DFT results

PET-OMat-S (machine-learned potential) predicts that hexagonal TiPtIn (No. 194) has a B0 of 134 GPa.